According to r2SCAN+rVV10 shifted to the HSE06 gap, AgMg2InSe4 in Cm has a theoretical excess of the optical onset over the energy gap of 0.14 eV, an E_onset (direct absorption, α = 10/μm) of 3.39 eV, an α_dir(589 nm) of 4.3 per μm and a photovoltaic efficiency limit of a 0.5 μm film from direct optical transitions of 28.0 %. At the r2SCAN+rVV10 shifted to the HSE06 gap level, the thallium thulium yttrium sulfide Tl3TmY2S6 in C2/m (remark: 4f levels left out) shows a theoretical excess of the optical onset over the energy gap of 1.30 eV, an E_onset (direct absorption, α = 10/μm) of 3.69 eV, an α_dir(589 nm) of 0.00 per μm and a photovoltaic efficiency limit of a 0.5 μm film from direct optical transitions of 1.3 %.